{"formula": "bare (110) face of molybdenum", "case": "reaction TaCl5 → TaCl4* + Cl* at a full inhibitor layer of aniline (bound by aniline → C6H6N* + ½ H2; 2.6 per nm²), 1.54 nm² of surface per supercell", "xc": "r2SCAN+rVV10", "remark": "an unconfirmed saddle; the inhibitors move aside, over an unknown barrier", "Bader charge of the reacting Mo atom at the transition state [e]": 0.34, "Bader charge of the reacting Ta atom at the transition state [e]": 2.40, "Bader charge of the reacting Cl atom at the transition state [e]": -0.63}
{"formula": "bare (110) face of tungsten", "case": "reaction Mo(NMe2)4 → Mo(NMe2)3* + NMe2* (Mo(NMe2)4 = tetrakis(dimethylamido)molybdenum) at a full inhibitor layer of aniline (bound by aniline → C6H6N* + ½ H2; 2.0 per nm²), less one molecule per cell,, 1.48 nm² of surface per supercell", "xc": "r2SCAN+rVV10", "Bader charge of the reacting Mo atom at the transition state [e]": 1.12, "Bader charge of the reacting N atom at the transition state [e]": -1.15}
{"formula": "α-cristobalite SiO2(101) with 4.9 single silanols per nm²", "case": "reaction O-H* + MoOCl4 → O-MoCl4(OH)*, 1.63 nm² cell", "xc": "r2SCAN+rVV10", "Bader charge of the reacting Mo atom at the transition state [e]": 2.56}